Computed values

At the r2SCAN+rVV10 level, Ni(111) + 28.9 H/nm² (adsorbed on the bare surface) (surface area of 0.62 nm² per cell) (remark: from a provisional projection) shows a mean H-Ni ICOHP (added H bonded to 3 Ni, in an hcp hollow) of -1.61 eV and a mean H-Ni bond order ICOBI (added H bonded to 3 Ni, in an hcp hollow) of 0.22.